Computed values

| crystal | case | functional | remark | energy change on adsorption of the intact molecule (negative if bound) [eV] |
|---|---|---|---|---|
| Si$_{0.5}$Ge$_{0.5}$(100)-(2×1) with the dangling bond of each dimer atom saturated by one Cl | GeH4 adsorbed, in-plane cell area 1.22 nm² | HSE06-D3(BJ)//r2SCAN+rVV10 | not checked against measurements; one random arrangement of the alloy | -0.19 |